{"formula": "tetragonal ordered Hf₀.₅Ti₀.₂₅Zr₀.₂₅O₂", "sg": "I4̄, no. 82", "xc": "revTPSS", "remark": "doubtful: it includes the strain energy of another functional's geometry", "mixing energy relative to Hf₃ZrO₈ and Ti₃ZrO₈ in the I4̄2m structure [meV/atom]": -21.87}